First-principles data

Q: What does DFT-PBEsol give for oxygen-site chlorine (site 2 of 3) in BaNbP2O8 (C2/m, no. 12) (1 out of 24)?
A: The substitution energy is 3.65 eV.